| formula | space group | theory | energy of formation [eV/atom] |
|---|---|---|---|
| Hg5Mg2Te7 | R-3m | SevenNet-l3i5 (machine-learned potential) | -0.23 |